Crystal, Symmetry, Theory, Formation energy [eV/atom]
VAuGa, P4/nmm, DFT (r2SCAN), -0.20